Within PBEsol, MgTa2O6 (P42/mnm) (+3.6% uniaxial strain along [001]) is found to have a unit cell dimension a of 4.679 Å, a length of lattice vector c of 9.511 Å, a density ρ of 7.690 g/cm^3, an average nearest-neighbour interatomic distance of 1.995 Å, a minimum first-shell distance around Ta of 1.978 Å and a longest center-to-vertex distance in the Ta coordination polyhedron of 2.015 Å. In the lab, unstrained MgTa2O6 (trirutile, P42/mnm) shows a = 4.719, c = 9.2 Å.
Within PBE, rhombohedral LaScAl2O6 (R32) is found to have a reciprocal of the direction-averaged inverse hole effective mass of 1.008 m_0.
Within r2SCAN, Hf3SnO8 (Pm-3m) is found to have a mean atomic volume of 11 Å³/atom.
Within PBE, orthorhombic ZrCrCo (Amm2) is found to have a mean atomic volume of 14 Å³/atom.
orthorhombic TaCrN2 (Pmm2) was studied in PBE, where its density of states N(E) averaged over approximately E_F ± 0.2 eV equals 0.485 states/eV per atom and its average v_F equals 2.427 10⁵ m/s.
Within PBE, tetragonal La2CrFeO6 (P4/mmm) (remark: not the ground state) is found to have a formation energy per atom of -2.5 eV per atom.
trigonal MgCdZnS3 (P3m1) was studied in GLLB-SC, where its conduction-band effective mass equals 0.21 m_0.
Within PBE+U, tetragonal Ba2Sr2Mn3O10 (I4/mmm) is found to have a total magnetic moment per atom of 0.6 Bohr magnetons per atom.
tetragonal SnSi2CO8 (P-4m2) was studied in SevenNet-0 (machine-learned potential), where its frequency of the lowest Γ-point optical mode (negative values denote imaginary frequencies) equals -168.4 cm-1.
Within PBE+D3(BJ), AsSbSeTe2 (C2/m) is found to have an average distance from the As site to its 6 nearest neighbors of 2.874 Å.
rhombohedral Pt3Pd2Ni2 (R3m) (same cell size and shape as Co3Pd2Ni2) was studied in PBE, where its total magnetic moment per atom equals 0.3 Bohr magnetons per atom.
orthorhombic NbWCN (Pmm2) (+0.75% [001]/[010] shear strain) was studied in rev-vdW-DF2, where its calculated bandgap energy equals 0.0 eV.